formula  space group  case  functional  result
FeRh2Ir8  C2/m  193Ir Mössbauer spectrum  DFT-r2SCAN  mean isomer shift δ with respect to metallic iridium 0.29 mm/s
LiSr2CuP2  P-6m2  -  DFT-r2SCAN  absolute value of eQV_zz/h at the strontium nucleus 17.9 MHz; highest nuclear quadrupole resonance frequency of strontium 2.98 MHz; Cu-site Vzz 10.5 ×10²¹ V/m²; asymmetry parameter of the electric field gradient at Cu 0.00; absolute value of eQV_zz/h at the copper nucleus 55.9 MHz; highest nuclear quadrupole resonance frequency of copper 28.0 MHz
CrCoAs2  P-3m1  -  DFT-r2SCAN  wavelength of the dip in reflectivity 400 nm; R at the reflectance dip 38 %
Ag5AuTe4  C2/m  -  r2SCAN+rVV10  ρλ product along the least favorable axis 269 ×10⁻¹⁶ Ω m²
C24H16Cl4I2N4O4Ru2  P-1  -  r2SCAN+rVV10  average N Bader charge -1.30 e; average H Bader charge 0.10 e; average Ru Bader charge 1.21 e; average C Bader charge 0.34 e; average O Bader charge -1.19 e; average I Bader charge -0.05 e
NbGe2  Fddd  -  DFT-r2SCAN  bulk modulus B 147 GPa
Zr3NiIr2In2Al  Amm2  -  DFT-r2SCAN  bulk modulus B 151 GPa
Mo2TeSe2S  P3m1  -  r2SCAN+rVV10  absorption cross section per unit volume of a small sphere in water from 400 to 700 nm 6.2 μm²/μm³; absorption cross section per unit volume of a small sphere in water from 700 to 1350 nm 0.82 μm²/μm³
Dy2HgO4  C2/m  -  DFT-r2SCAN  electron DOS mass mde 1.4 mₑ; effective density of states in the conduction band at 300 K 4e+19 per cm³; CB1–CB2 separation 1.59 eV; effective mass of holes 3.3 mₑ; hole density-of-states effective mass 7.4 mₑ; Nv at 300 K 5.1e+20 per cm³
Cu3CrS4  I-42m  -  DFT-r2SCAN  unscreened free-carrier plasma energy ħω_p 2.07 eV; minimum Drude plasma frequency over polarization directions 1.56 eV; first (lowest) plasmon energy 19.51 eV; absorptance averaged over the solar spectrum in the opaque limit 58 %; daylight transmittance of a 10 nm film 40 %; energy width ΔE of the hyperbolic window 0.00 eV
SbBO3  P-1  -  r2SCAN+rVV10  first-order pressure coefficient of the electronic gap -136 meV/GPa; calculated volume deformation potential of the band gap aV 3.72 eV; calculated logarithmic volume derivative of the minimum direct bandgap 4.96 eV; bulk modulus of elasticity 27.3 GPa
Sc4AsS4  I4/m  -  DFT-r2SCAN  DOS(EF) 0.28 per eV per atom
BaPu2O4  Fd-3m  -  r2SCAN+U  size of the spin moment per plutonium atom with spin-orbit interaction included 4.26 μB; total spin magnetization with SOC 9.71 μB per formula unit
KNaNbOF5  Pna21  -  DFT-HSE06  calculated E_gap 6.53 eV
La4Y11S22  C2/m  -  DFT-r2SCAN  mean Bader basin volume V_Bader of La 20.9 Å^3; mean Bader basin volume V_Bader of Y 14.6 Å^3; mean Bader basin volume V_Bader of S 29.8 Å^3
HoPtAs  P63/mmc  -  DFT-r2SCAN  ε2 at 0.5 eV excluding the intraband (Drude) term 9.4; ε2 at 0.75 eV excluding the intraband (Drude) term 37; ε2 at 1 eV excluding the intraband (Drude) term 24; ε2 at 1.25 eV excluding the intraband (Drude) term 18; ε2 at 1.5 eV excluding the intraband (Drude) term 20; ε2 at 2 eV excluding the intraband (Drude) term 14
NdTbCu2O2Te2  P4mm  -  r2SCAN shifted to the HSE06 gap  refractive index extrapolated to infinite wavelength 2.80; ε_inf 7.81; 589 nm refractive index 3.07; long-wavelength birefringence 0.049; birefringence at 589 nm 0.084; energy at which direct absorption first reaches 1 per micrometre 2.76 eV
Fe5W(PO4)6  P1  -  r2SCAN+U  magnetic moment at the W site -0.44 μB
Ti6PtGa  Pm-3  -  DFT-r2SCAN  site-averaged Ti spin moment (incl. induced contributions) 0.11 μB
Ba2PtBi5  I4mm  -  r2SCAN+rVV10  number of 6p electrons per bismuth atom in filled states 3.6; occupied Bi 6p band centre relative to EF -2.40 eV
Mg2Cu3Zn  P63/mmc  -  DFT-r2SCAN  Re(ε) at 633 nm -19; imaginary relative permittivity (2nk) at 633 nm 15
SmMn6Ge6  P6/mmm  -  DFT-r2SCAN  plasma energy ħω_p 2.01 eV; rms electron group velocity at EF 2.99 ×10⁵ m/s; λ × ρ0 38.1 ×10⁻¹⁶ Ω m²; lowest free-carrier plasma energy 1.27 eV; Drude plasma energy (maximum over directions) 2.30 eV; resistivity × MFP along the best axis 29.9 ×10⁻¹⁶ Ω m²
HfNiPdSn  F-43m  -  DFT-HSE06  calculated E_gap 0.00 eV
SrCaCu2Zn2  P-3m1  -  DFT-r2SCAN  ρλ product along the least favorable axis 26.1 ×10⁻¹⁶ Ω m²